Calculated properties

Formula & Space group & Functional & Remark & Reciprocal of the direction-averaged inverse hole effective mass [m_e] \\
\hline
Ba2BiTaO6 & Amm2 & r2SCAN+rVV10 & doubtful & 0.295 \\